Calculated properties

With r2SCAN+rVV10 with PBEsol's Born charges and ε∞, we obtain for perovskite BaZrO3 with 2 Er for Zr and 1 O vacancy in 8 formula units (lowest arrangement found, stress-free, space group Pmm2, pseudocubic axes a ≤ b ≤ c, single domain at 0 K and fixed strain) (remark: this method missed its lab check; the cell is polar, so this may be a frozen ferroelectric's response) an average static dielectric constant of 39.7, a static relative permittivity along the a axis of 43.3, a static dielectric constant along b of 37.3 and a c-axis static κ of 38.4.
With r2SCAN, we obtain for P21/c-phase HfO₂ with 3.12% of the cation sites taken by La and 1.56% of the anion sites taken by H (zero external stress, random alloy modelled by one Hf₃₁LaO₆₃H SQS) a tr(ε^S)/3 (static, relative) of 18.0, a minimum principal static dielectric constant (clamped, constant strain) of 14.9, an intermediate principal component of the static permittivity tensor (clamped) of 18.8 and a greatest principal value of the static relative permittivity tensor at zero strain change of 20.3.
With PBEsol, we obtain for polar orthorhombic HfO₂ doped with 3.12% Sr (cation-site basis) with both compensating (1.56%) and uncompensated (1.56%) vacancies on the O sites (zero external stress, random alloy modelled by one Hf₃₁SrO₆₂ SQS) (remark: not checked against measurements) a tr(ε^S)/3 (static, relative) of 22.6, a mean optical dielectric constant of 5.26, a static dielectric constant along the long a axis at fixed strain of 20.2, an ε22^S (static) of 24.3 and an εc at fixed strain (static, polar axis) of 23.2.
With HSE06, we obtain for polar Pca2₁ Hf₀.₅Zr₀.₅O₂ with cation-site fractions of 6.25% Y and 6.25% P (zero external stress, random alloy modelled by one Hf₁₄Zr₁₄Y₂P₂O₆₄ SQS) a tr(ε^S)/3 (static, relative) of 25.4, a static dielectric constant along the long a axis at fixed strain of 20.9, an ε22^S (static) of 23.8 and an εc at fixed strain (static, polar axis) of 31.6.
With PBEsol, we obtain for the layered Ruddlesden-Popper perovskite Ba₃Hf₂O₇ ((001) film at -2% biaxial strain, space group Ccce, the ideal Ruddlesden-Popper cell's axes a ≤ b, single domain at 0 K and fixed strain) (remark: not checked against measurements) an average static dielectric constant of 28.8, a total (electronic + ionic) out-of-plane dielectric constant of 25.3, a static relative permittivity along the a axis of 30.5, a static dielectric constant along b of 30.5 and a c-axis static κ of 25.3.
With r2SCAN+rVV10, we obtain for tetragonal (P42/nmc) Hf0.5Zr0.5O2 with La on 3.12% of the cation sites and H on 1.56% of the anion sites (stress-free, one quasi-random Zr16Hf15LaO63H cell) (remark: this method missed its lab check) a tr(ε^S)/3 (static, relative) of 57.2, a minimum principal static dielectric constant (clamped, constant strain) of 18.8, an intermediate principal component of the static permittivity tensor (clamped) of 68.9 and a greatest principal value of the static relative permittivity tensor at zero strain change of 84.0.
With r2SCAN+rVV10, we obtain for Zn+W co-substituted ZrO₂ with the tetragonal P42/nmc structure (cation-site fractions: 6.25% Zn, 6.25% W) (zero external stress, random alloy modelled by one Zr₂₈Zn₂W₂O₆₄ SQS) (remark: this method missed its lab check; the tetragonal cell is distorted, and is tetragonal only on average) a tr(ε^S)/3 (static, relative) of 52.5, a minimum principal static dielectric constant (clamped, constant strain) of 19.6, an intermediate principal component of the static permittivity tensor (clamped) of 59.5 and a greatest principal value of the static relative permittivity tensor at zero strain change of 78.3.
Calculations on La-substituted rutile TiO₂ with interstitial lithium (8-f.u. supercell, 2 La_Ti, 2 Li_i) (minimum-energy configuration among those tried, relaxed to σ = 0, SG P1, ideal rutile axes a ≤ b, one domain, 0 K, constant strain) with r2SCAN+rVV10 with PBEsol's Born charges and ε∞ (remark: this method missed its lab check; the rutile cell is partly reconstructed; another form of the cell is lower in this method; undoped rutile TiO2 comes out much too soft) yield an average static dielectric constant of 21.4, a static relative permittivity along the a axis of 23.2, a static dielectric constant along b of 21.6 and a c-axis static κ of 19.5.
With r2SCAN+rVV10, we obtain for O-deficient, Al-doped monoclinic ZrO₂ (P21/c), 12.5% of cation sites holding Al and 3.12% of O sites empty for charge neutrality (epitaxially strained to the (001) plane of the polar phase at 0% biaxial strain, in its own lowest-energy orientation, single Zr₂₈Al₄O₆₂ SQS) (remark: not checked against measurements) a tr(ε^S)/3 (static, relative) of 19.3, a static permittivity normal to the film at fixed strain, with its long axis along the film's normal and its twofold axis in the film's plane of 16.5, a mean optical dielectric constant of 4.69, a minimum principal static dielectric constant (clamped, constant strain) of 16.5, an intermediate principal component of the static permittivity tensor (clamped) of 20.5 and a greatest principal value of the static relative permittivity tensor at zero strain change of 21.0.
Calculations on La,Sc-codoped t-ZrO₂ (P42/nmc) with 3.12% La and 3.12% Sc on the cation sublattice and 1.56% of O sites vacant for charge compensation (zero external stress, random alloy modelled by one Zr₃₀LaScO₆₃ SQS) with HSE06 (remark: the same calculation in r2SCAN+rVV10 missed its lab check; the tetragonal cell is distorted, and is tetragonal only on average) yield a tr(ε^S)/3 (static, relative) of 36.7, a minimum principal static dielectric constant (clamped, constant strain) of 20.2, an intermediate principal component of the static permittivity tensor (clamped) of 41.8 and a greatest principal value of the static relative permittivity tensor at zero strain change of 47.9.
Calculations on polar Pca2₁ ZrO₂ with cation-site fractions of 6.25% Ge and 6.25% Ti (zero external stress, random alloy modelled by one Zr₂₈Ge₂Ti₂O₆₄ SQS) with HSE06 (remark: the polar phase is strongly distorted; linear only in small fields) yield a tr(ε^S)/3 (static, relative) of 31.2, a static dielectric constant along the long a axis at fixed strain of 20.4, an ε22^S (static) of 32.9 and an εc at fixed strain (static, polar axis) of 40.3.
Calculations on anatase-structured TiO₂–HfO₂ ordered as a (100) superlattice (3 and 1 cation planes in turn, stress-free, space group P21/m, the ideal anatase cell's axes, single domain at 0 K and fixed strain) with LDA (remark: the same calculation in r2SCAN+rVV10 missed its lab check) yield an average static dielectric constant of 50.0, an out-of-plane static relative permittivity of 70.9, a static relative permittivity along the a axis of 71.0, a static dielectric constant along b of 55.3 and a c-axis static κ of 23.6.
With HSE06, we obtain for polar orthorhombic (Pca21) HfO2 with Ho on 6.25% of the cation sites and compensating vacancies on 1.56% of the O sites (stress-free, one quasi-random Hf30Ho2O63 cell) a tr(ε^S)/3 (static, relative) of 20.9, a static dielectric constant along the long a axis at fixed strain of 18.4, an ε22^S (static) of 22.2 and an εc at fixed strain (static, polar axis) of 22.2.
Calculations on monoclinic (P21/c) Hf0.5Zr0.5O2 with Pr on 6.25% of the cation sites and compensating vacancies on 1.56% of the O sites (stress-free, one quasi-random Hf15Zr15Pr2O63 cell) with LDA yield a tr(ε^S)/3 (static, relative) of 18.6, a minimum principal static dielectric constant (clamped, constant strain) of 15.4, an intermediate principal component of the static permittivity tensor (clamped) of 19.3 and a greatest principal value of the static relative permittivity tensor at zero strain change of 21.0.
Calculations on perovskite BaZrO3 with 6 Hf for Zr in 8 formula units (one quasi-random cell, stress-free, space group P4/mmm, pseudocubic axes a ≤ b ≤ c, single domain at 0 K and fixed strain) with r2SCAN+rVV10 with PBEsol's Born charges and ε∞ (remark: this method missed its lab check) yield an average static dielectric constant of 37.8, a static relative permittivity along the a axis of 37.8, a static dielectric constant along b of 37.8 and a c-axis static κ of 37.9.
With PBEsol, we obtain for La-doped tetragonal (P42/nmc) HfO₂ with La on 6.25% of cation sites and compensating vacancies on 1.56% of O sites (epitaxially strained to the (111) plane of the polar phase at +3% biaxial strain, in its own lowest-energy orientation, single Hf₃₀La₂O₆₃ SQS) (remark: the same calculation in r2SCAN+rVV10 missed its lab check; the tetragonal cell is distorted, and is tetragonal only on average; linear only in small fields) a tr(ε^S)/3 (static, relative) of 33.0, a clamped static out-of-plane κ for a fourfold axis about 55° to the film normal of 23.5, a minimum principal static dielectric constant (clamped, constant strain) of 21.0, an intermediate principal component of the static permittivity tensor (clamped) of 25.4 and a greatest principal value of the static relative permittivity tensor at zero strain change of 52.6.
With PBEsol, we obtain for P21/c-phase HfO₂ with 6.25% of the cation sites taken by Y and 3.12% of the anion sites taken by H (zero external stress, random alloy modelled by one Hf₃₀Y₂O₆₂H₂ SQS) a tr(ε^S)/3 (static, relative) of 17.8, a minimum principal static dielectric constant (clamped, constant strain) of 14.8, an intermediate principal component of the static permittivity tensor (clamped) of 18.4 and a greatest principal value of the static relative permittivity tensor at zero strain change of 20.1.
Calculations on polar orthorhombic Hf₀.₅Zr₀.₅O₂ doped with 3.12% Sr (cation-site basis) with both compensating (1.56%) and uncompensated (3.12%) vacancies on the O sites (zero external stress, random alloy modelled by one Zr₁₆Hf₁₅SrO₆₁ SQS) with r2SCAN+rVV10 (remark: not checked against measurements) yield a tr(ε^S)/3 (static, relative) of 24.1, a mean optical dielectric constant of 5.25, a static dielectric constant along the long a axis at fixed strain of 21.6, an ε22^S (static) of 25.3 and an εc at fixed strain (static, polar axis) of 25.4.
Calculations on perovskite (SrTiO₃)_8 containing 1 Sr-site Ca and 1 Ti-site Hf (single stress-free SQS, space group P1, pseudocubic axes a ≤ b ≤ c, single-domain response at 0 K and constant strain) with PBEsol (remark: the same calculation in r2SCAN+rVV10 missed its lab check; the perovskite cell's tilts and polarity may come from its cation order; functionals disagree over twofold along one direction; the cell is polar, so this may be a frozen ferroelectric's response; omits the quantum motion that keeps real SrTiO3 non-polar) yield an average static dielectric constant of 107, a static relative permittivity along the a axis of 100, a static dielectric constant along b of 142 and a c-axis static κ of 79.0.
Calculations on polar orthorhombic HfO₂ doped with 3.12% Ca (cation-site basis) with both compensating (1.56%) and uncompensated (1.56%) vacancies on the O sites (zero external stress, random alloy modelled by one Hf₃₁CaO₆₂ SQS) with PBEsol (remark: not checked against measurements) yield a tr(ε^S)/3 (static, relative) of 22.3, a mean optical dielectric constant of 5.26, a static dielectric constant along the long a axis at fixed strain of 19.9, an ε22^S (static) of 24.2 and an εc at fixed strain (static, polar axis) of 23.0.
Calculations on O-deficient, Tm-doped monoclinic HfO₂ (P21/c), 6.25% of cation sites holding Tm and 1.56% of O sites empty for charge neutrality (zero external stress, random alloy modelled by one Hf₃₀Tm₂O₆₃ SQS) with PBEsol yield a tr(ε^S)/3 (static, relative) of 18.0, a minimum principal static dielectric constant (clamped, constant strain) of 15.0, an intermediate principal component of the static permittivity tensor (clamped) of 18.7 and a greatest principal value of the static relative permittivity tensor at zero strain change of 20.3.
Calculations on polar orthorhombic ZrO₂ doped with 3.12% Sr (cation-site basis) with both compensating (1.56%) and uncompensated (3.12%) vacancies on the O sites (zero external stress, random alloy modelled by one Zr₃₁SrO₆₁ SQS) with r2SCAN (remark: not checked against measurements) yield a tr(ε^S)/3 (static, relative) of 26.7, a mean optical dielectric constant of 5.38, a static dielectric constant along the long a axis at fixed strain of 22.3, an ε22^S (static) of 27.5 and an εc at fixed strain (static, polar axis) of 30.4.
With r2SCAN, we obtain for O-deficient, Ba-doped monoclinic Hf₀.₅Zr₀.₅O₂ (P21/c), 6.25% of cation sites holding Ba and 3.12% of O sites empty for charge neutrality (epitaxially strained to the (111) plane of the polar phase at 0% biaxial strain, in its own lowest-energy orientation, single Hf₁₅Zr₁₅Ba₂O₆₂ SQS) (remark: not checked against measurements; the monoclinic phase is strongly distorted) a tr(ε^S)/3 (static, relative) of 22.9, an εzz(0) at fixed strain, z along the film normal, long axis ≈55° and twofold axis ≈55° from z, z within its acute angle of 20.9, a mean optical dielectric constant of 4.62, a minimum principal static dielectric constant (clamped, constant strain) of 17.8, an intermediate principal component of the static permittivity tensor (clamped) of 22.6 and a greatest principal value of the static relative permittivity tensor at zero strain change of 28.3.
With r2SCAN, we obtain for Hf₀.₅Zr₀.₅O₂ in the polar orthorhombic phase (space group Pca2_1, No. 29) with uncompensated V_O on 3.12% of O sites ((001) film, εxx = εyy = -2%, single SQS cell (Hf₁₆Zr₁₆O₆₂)) (remark: not checked against measurements) a tr(ε^S)/3 (static, relative) of 22.0, an out-of-plane static dielectric constant at fixed strain of 23.5, a mean optical dielectric constant of 5.27, a static dielectric constant along the long a axis at fixed strain of 19.5, an ε22^S (static) of 23.2 and an εc at fixed strain (static, polar axis) of 23.5.
Calculations on Y-doped SrZrO₃ perovskite with 1 Y on Zr sites and 1 interstitial hydrogen per 8 f.u. (lowest-energy configuration found, zero stress, space group P1, pseudocubic axes a ≤ b ≤ c, single-domain response at 0 K and constant strain) with LDA (remark: the same calculation in r2SCAN+rVV10 missed its lab check; the cell is polar, so this may be a frozen ferroelectric's response) yield an average static dielectric constant of 31.6, a static relative permittivity along the a axis of 31.8, a static dielectric constant along b of 30.1 and a c-axis static κ of 33.0.
Calculations on Sc-doped tetragonal (P42/nmc) ZrO₂ with Sc on 12.5% of cation sites and compensating vacancies on 3.12% of O sites (epitaxially strained to the (001) plane of the polar phase at -2% biaxial strain, in its own lowest-energy orientation, single Zr₂₈Sc₄O₆₂ SQS) with r2SCAN+rVV10 (remark: this method missed its lab check) yield a tr(ε^S)/3 (static, relative) of 35.6, a static εr normal to the film (constant strain, C4 axis along the film normal) of 20.6, a minimum principal static dielectric constant (clamped, constant strain) of 20.6, an intermediate principal component of the static permittivity tensor (clamped) of 38.7 and a greatest principal value of the static relative permittivity tensor at zero strain change of 47.5.
Calculations on (Zn, W) co-doped anatase TiO₂ (1 Zn_Ti + 1 W_Ti in 16 f.u.) (best (lowest-energy) configuration found, stress-free, Pmm2, ideal anatase a- and b-axes with a ≤ b, single domain at 0 K, constant-strain (clamped)) with LDA (remark: the same calculation in r2SCAN+rVV10 missed its lab check) yield an average static dielectric constant of 42.8, a static relative permittivity along the a axis of 59.1, a static dielectric constant along b of 44.6 and a c-axis static κ of 24.7.
With PBEsol, we obtain for perovskite (BaTiO₃)_8 containing 4 Ba-site Sr and 4 Ti-site Zr (single stress-free SQS, space group P1, pseudocubic axes a ≤ b ≤ c, single-domain response at 0 K and constant strain) (remark: the same calculation in r2SCAN+rVV10 missed its lab check; the cell is polar, so this may be a frozen ferroelectric's response) an average static dielectric constant of 69.2, a static relative permittivity along the a axis of 74.1, a static dielectric constant along b of 73.8 and a c-axis static κ of 59.8.
Calculations on CaO:Mg (rock salt, 4 Mg_Ca in 16 f.u.) (one quasi-random cell, stress-free, space group Cm, pseudocubic axes a ≤ b ≤ c, single domain at 0 K and fixed strain) with LDA (remark: the same calculation in r2SCAN+rVV10 missed its lab check) yield an average static dielectric constant of 21.5, a static relative permittivity along the a axis of 16.6, a static dielectric constant along b of 16.6 and a c-axis static κ of 31.4.
Calculations on rock-salt MgO with 8 Be for Mg in 16 formula units (lowest arrangement found, stress-free, space group I41/a, pseudocubic axes a ≤ b ≤ c, single domain at 0 K and fixed strain) with PBEsol (remark: the same calculation in r2SCAN+rVV10 missed its lab check; the rock-salt cell is probably only metastable; the rock-salt cell is far from its ideal form; r2SCAN+rVV10 misses the rise in permittivity seen in real (Be,Mg)O films) yield an average static dielectric constant of 8.65, a static relative permittivity along the a axis of 8.29, a static dielectric constant along b of 8.83 and a c-axis static κ of 8.83.
Calculations on a coherent, periodic (110) multilayer of perovskite-phase SrTiO₃ and SrHfO₃ (1/3 stacking of cation planes, stress-free, space group P21, pseudocubic axes a ≤ b, single domain, 0 K, fixed strain) with LDA (remark: not checked against measurements; the cell is polar, so this may be a frozen ferroelectric's response; omits the quantum motion that keeps real SrTiO3 non-polar) yield an average static dielectric constant of 32.6, an out-of-plane static relative permittivity of 37.1, a static relative permittivity along the a axis of 34.9, a static dielectric constant along b of 35.4 and a c-axis static κ of 27.7.
With LDA, we obtain for Al-doped tetragonal (P42/nmc) Hf₀.₇₅Zr₀.₂₅O₂ with Al on 6.25% of cation sites and compensating vacancies on 1.56% of O sites (zero external stress, random alloy modelled by one Hf₂₃Zr₇Al₂O₆₃ SQS) (remark: the same calculation in r2SCAN+rVV10 missed its lab check; the tetragonal cell is distorted, and is tetragonal only on average; the cell is held, and may deform if free) a tr(ε^S)/3 (static, relative) of 38.8, a minimum principal static dielectric constant (clamped, constant strain) of 22.1, an intermediate principal component of the static permittivity tensor (clamped) of 42.2 and a greatest principal value of the static relative permittivity tensor at zero strain change of 52.2.